We ran DFT (PBEsol) on O4 P1 Sc1 (No. 82) (+1.6% (001) biaxial strain) (remark: doubtful) and found that its electron effective mass is 8.44 m_e.

When Mn3 Mo1 O8 (No. 10) (+2% (001) biaxial strain) is calculated with DFT-LDA, the magnetic moment per atom is 0.29 μB per atom.

We ran EAM (force field) on Co1 Ni3 (No. 123) and found that its lowest Γ-point phonon frequency excluding acoustic modes (imaginary reported as negative) is 196.2 cm-1.

When MoRu2IrO8 (Imm2) (at 10 GPa) is calculated with revPBE, the mean density of states in a window of roughly ±0.4 eV centred on EF is 0.437 states/eV per atom.